Simulation summary

| crystal | space group | case | theory | ΔHf [eV atom⁻¹] | observed |
|---|---|---|---|---|---|
| TiMgN2 | I41/amd, #141 | - | r2SCAN | -1.5 | - |
| VBa2N3 | Cmce, #64 | - | r2SCAN | -1.3 | - |
| AuLa2NaO6 | P21/c, #14 | - | r2SCAN | -2.2 | - |
| ScW3Re | R3m | - | r2SCAN | 0.0 | - |
| Sb6Te13 | R-3m, #166 | - | rev-vdW-DF2 | -0.1 | - |
| Ba4Bi3HgO12 | R-3c | - | PBEsol | -1.8 | - |
| NaDyF4 | P3 | - | r2SCAN | -4.0 | - |
| Cs2CdGeO4 | Pca21 | - | r2SCAN+rVV10 | -1.8 | - |
| chromium nitride (CrN) | P-6m2, #187 | treated as non-magnetic | r2SCAN | -0.5 | CrN (Fm-3m): formation enthalpy -28.26 kcal/mol, or -0.6127 eV/atom (298 K) |
| Ge9O3N10 | P21/m, #11 | - | r2SCAN | -0.5 | - |
| Cs3GaS3 | C2/m | - | r2SCAN | -1.3 | - |
| NiCoFe2 | Fm-3m, #225 | - | r2SCAN | -0.1 | - |
| WTaSi4 | P4/mmm, #123 | - | r2SCANh | -0.4 | - |
| Ca3SbO | Pm-3m, #221 | - | r2SCAN | -1.8 | - |
| LiGeNbO5 | P21/c, #14 | - | r2SCAN+rVV10 | -2.4 | - |
| Ga2SbAs | Pmn21 | - | r2SCAN+rVV10 | -0.3 | - |
| gadolinium tungstate (Gd2W3O12) | P213, #198 | - | HSE06 | -2.7 | Gd2W3O12 (C2/c): formation enthalpy -4607 kJ/mol (298 K) |
| OsTiSi6 | R-3, #148 | - | r2SCAN | 0.0 | - |
| antimony trioxide (Sb2O3) | P42/nmc, #137 | - | r2SCAN | -1.4 | Sb2O3 (II, octahedral, Fd-3m): formation enthalpy -166.6 kcal/mol (298 K) |
| Hf2In3Cu6LiO12 | P-31m, #162 | - | r2SCAN | -1.8 | - |
| AuLa5Te4 | I4/mmm, #139 | - | r2SCAN | -1.6 | - |
| VCuCs2Te3S | P-1, #2 | - | r2SCAN | -0.9 | - |
| Zn2Al7Zr21N33 | Cm | - | r2SCAN | -1.7 | - |
| AlYSi | Cmcm, #63 | - | r2SCAN | -0.7 | - |
| copper titanate (CuTiO3) | P21/c, #14 | - | r2SCAN+U | -2.2 | - |
| Bi2InLa | P21/m, #11 | - | r2SCAN | -0.7 | - |
| bismuth arsenide (BiAs) | Pnma, #62 | - | r2SCAN | 0.0 | - |
| ZrBa6O8 | Fm-3m, #225 | - | r2SCAN | -3.0 | - |
| BiMg3N | P63/mmc, #194 | - | r2SCAN | -0.5 | - |
| Ag2PdPtS4 | Cmmm | - | r2SCAN | -0.3 | - |
| HfCl2 | P63/mmc | - | r2SCAN+rVV10 | -1.9 | - |
| wurtzite-derived cadmium tin nitride | - | - | r2SCAN+rVV10 | 0.0 | - |